Simulation summary

Fe2HfP2 (No. 139) by r²SCAN -> G 133 GPa, Young's modulus E 336 GPa
EuCuZnP2 (P3m1) by r²SCAN -> G 42 GPa, Young's modulus E 109 GPa
Al2CoTi (No. 63) by r²SCAN -> G 70 GPa, Young's modulus E 180 GPa
AsNa (No. 19) by r²SCAN+rVV10 -> G 11 GPa, Young's modulus E 29 GPa
Ga3Nd4Ni5 (No. 6) by GGA-PBE -> G 21 GPa, Young's modulus E 58 GPa
LaNiBi (F-43m) by r²SCAN -> G 40 GPa, Young's modulus E 103 GPa
As3H3Nd4 (No. 220) by r²SCAN+rVV10 -> G 38.9 GPa, Young's modulus E 99.5 GPa
Au2HgSiTe4 (No. 82) by r²SCAN+rVV10 -> G 8 GPa, Young's modulus E 21.6 GPa